Simulation summary

1. amorphous TiO2, reaction Ti-O + NH3 → Ti-NH2 + H-O of one molecule with one Ti-O bond, at the bond with the lowest transition state found: PBE0-D3(BJ) on r2SCAN+rVV10 geometries (remark: barely checked against measurements; a learned potential made the glass; probably about 0.2 eV too low, to judge by coupled cluster on molecules; the search is unsure in glasses with a metal; the attacked bond doesn't fully break) energy barrier relative to the most stable pre-reaction complex at the bond 1.02 eV
2. hydroxylated low-cristobalite SiO2(101) with 4.9 non-geminal silanols per nm², etch step (*CH2)2(*O)SiF + HF(g) + HF(g) → (*CH2)(*O)SiF2 + *CH3 + HF(g) (HF breaking the Si-C back bond, with a second HF as the proton's relay; CH2 in place of two of the site's O neighbours), 1.63 nm^2 surface supercell: ωB97M-V//r2SCAN+rVV10 with a CCSD(T) cluster correction (remark: r2SCAN+rVV10 missed its lab check on barriers) barrier height measured from the adsorbed state 2.87 eV, apparent activation barrier relative to the separated reactants 1.82 eV, backward barrier from the adsorbed product state 3.18 eV
3. clean Si(001)-(2×1) capped with a single atomic layer of Ge, reaction Te (adatom) + Ge (top layer) → Te (top layer) + Ge (adatom) (an adatom's exchange into the top layer), periodic surface cell, 2.36 nm²: rev-vdW-DF2//r2SCAN+rVV10 (remark: not checked against measurements; its electronic state is in doubt) activation energy 0.74 eV, barrier for the reverse reaction 1.22 eV, ΔE‡_overall, largest rise from any state to a subsequent one 0.74 eV
4. bare tetragonal SrTiO3(001), TiO2-ended, etch step *TiF2 + HF(g) → *TiF2-F + H (on 1 O) (HF splitting its H-F bond; once the site has reacted with 2 HF), 1.21 nm² cell: r2SCAN+rVV10 (remark: not checked against measurements; a barrierless path may exist; a lower path may exist; the reference surface relaxed to a lower form) forward activation barrier from an intermediate state 0.36 eV, apparent activation barrier relative to the separated reactants -0.39 eV
5. Si(001)-(2×1):H, reaction Si3H8(g) + H* → SiH3* + Si2H6(g) (exchange with a surface group; the molecule's Si atom gives one of its own H atoms to the leaving group, and takes the surface's) at a surface Si atom, periodic surface cell, 2.36 nm²: ωB97M-V//r2SCAN+rVV10 (remark: not checked against measurements) ΔE‡ (from the adsorbed state) 1.90 eV, relative energy of the transition state (zero = separated reactants) 1.29 eV, backward barrier from the adsorbed products 1.93 eV, ΔE‡_overall, largest rise from any state to a subsequent one, desorption step included 1.90 eV
6. amorphous Si2N2O (1.7 NH2/nm², 3.4 OH/nm², 3.4 NH/nm²), reaction N-H* + SiCl4 → N-SiCl3* + HCl, simulation cell cross-section 1.18 nm²: r2SCAN+rVV10 (remark: this method missed its lab check on barriers; its edge-sharing tetrahedra may be unusually reactive; one patch of a glass that a learned potential made; the slab has a lower form) barrier height measured from the adsorbed state 0.48 eV, ΔE_TS (vs. separated reactants) 0.03 eV
7. H:Si0.5Ge0.5(100)-2×1 (two H per dimer, one on each atom), reaction Si-H* + TiCl4 → Si-TiCl3* + HCl (ligand exchange on a hydrogen-ended surface), periodic surface cell, 1.22 nm²: r2SCAN+rVV10 (remark: not checked against measurements; one random arrangement of the alloy) ΔE‡ (from the adsorbed state) 1.53 eV, relative energy of the transition state (zero = separated reactants) 1.13 eV, backward barrier from the adsorbed products 0.26 eV, ΔE‡_overall, largest rise from any state to a subsequent one, desorption step included 1.53 eV
8. otherwise clean GaAs(111)A-2×2, reaction C2H5* → H* + C2H4(g) (β-hydride elimination; the group's β H atom goes to a surface Ga atom that is two bonds from its site) at two bonded surface atoms (Ga-C2H5 and bare As), periodic surface cell, 1.66 nm²: r2SCAN+rVV10 (remark: not checked against measurements) activation energy 1.74 eV, backward barrier from the adsorbed products 0.67 eV
9. bare Mo(110), reaction TiCl3* → TiCl2* + Cl* (further dissociation; following TiCl4 → TiCl3* + Cl*; the grafted Ti is bonded to three Mo of the surface), 1.12 nm² cell: r2SCAN+rVV10 (remark: not checked against measurements) activation energy 0.03 eV, barrier for the reverse reaction 0.07 eV
10. otherwise H-covered Ge(110), reaction H2Se(g) → SeH* + H* (dissociative adsorption) at two bonded surface atoms (bare Ge and bare Ge), 1.36 nm² cell: HSE06-D3(BJ)//r2SCAN+rVV10 (remark: r2SCAN+rVV10 missed its lab check on barriers) ΔE‡ (from the adsorbed state) 0.28 eV, relative energy of the transition state (zero = separated reactants) -0.58 eV, barrier for the reverse reaction 1.58 eV
11. hydroxylated α-Al2O3(0001), with 15.3 bridging OH per nm², reaction (O)2AlCl* + H2O → (O)2Al(OH)* + HCl (co-reactant's ligand exchange; following O-H* + AlCl3 → O-AlCl2* + HCl and then O-H* + O-AlCl2* → (O)2AlCl* + HCl; the grafted Al is bonded to two O and one OH of the surface), 1.37 nm² cell: r2SCAN+rVV10 (remark: this method missed its lab check on barriers; the saddle may be that of another motion) ΔE‡ (from the adsorbed state) 0.58 eV, relative energy of the transition state (zero = separated reactants) -0.11 eV, E_b,rev from an intermediate state 0.27 eV, ΔE‡_overall, largest rise from any state to a subsequent one, desorption step included 1.24 eV
12. otherwise clean Si(001)-2×1 in which one Sn atom sits in the nearest like top site that has no bond to the site, reaction Cl* + H* → HCl(g) (recombinative desorption) at neighbouring atoms of two dimers in one row (Si-Cl and Si-H), periodic surface cell, 2.36 nm²: HSE06-D3(BJ)//r2SCAN+rVV10 (remark: r2SCAN+rVV10 missed its lab check on barriers; a state with two lone dangling bonds may have a lower, spin-polarized form; the saddle may be that of another motion) activation energy 2.30 eV, backward barrier from the adsorbed products 0.10 eV, ΔE‡_overall, largest rise from any state to a subsequent one, desorption step included 2.64 eV
13. Ru (0001), bare, reaction C5H9O2* → C4H9* + CO2 at a full inhibitor layer of pivalic acid (bound by tBuCOOH → C5H9O2* + ½ H2; 3.8 per nm²), simulation cell cross-section 1.57 nm²: optB88-vdW//r2SCAN+rVV10 (remark: r2SCAN+rVV10 missed its lab check on layers' densities and losses; a higher saddle may lie on the way; other bonds change too) activation barrier 1.73 eV
14. AlN(10-10) fully covered by NH2 on the top Al sites and H on the top N sites, one per site, reaction N-AlMe(OiPr)* + NH3 + NH3 → N-Al(NH2)(OiPr)* + CH4 + NH3 (co-reactant's ligand exchange; following N-H* + AlMe2(OiPr) → N-AlMe(OiPr)* + CH4; the grafted Al is bonded to one N and one NH2 of the surface), periodic surface cell, 0.93 nm²: r2SCAN+rVV10 (remark: this method missed its lab check on barriers; a higher saddle may lie on the way; the saddle covers only a later part of the step) ΔE‡ (from the adsorbed state) 2.35 eV, relative energy of the transition state (zero = separated reactants) 1.44 eV, backward barrier from the adsorbed products 2.38 eV, ΔE‡_overall, largest rise from any state to a subsequent one, desorption step included 2.35 eV
15. bare amorphous HfO2, ligand transfer O* + SO2Cl2 → O-SO2Cl* + Cl*, which hands Cl to a top Hf atom (originally bonded to 5 O), 1.19 nm² cell: rev-vdW-DF2//r2SCAN+rVV10 (remark: not checked against measurements; one patch of a glass that a learned potential made; this method's largest rise lies between other states) barrier height measured from the adsorbed state 0.35 eV, apparent activation barrier relative to the separated reactants -0.44 eV, reverse activation barrier, E_a,rev 2.14 eV, max_(i<j) (E_j − E_i) along the reaction path 0.43 eV
16. fivefold site of GaF3(01-12), ligand transfer F* + HCl → Cl* + HF, which hands Cl to a top Ga atom (originally bonded to 5 F), 2.01 nm^2 surface supercell: HSE06-D3(BJ)//r2SCAN+rVV10 (remark: r2SCAN+rVV10 missed its lab check on barriers; a higher saddle may lie on the way; no saddle was found; the ligand ends on another atom) activation barrier relative to the initial state 0.74 eV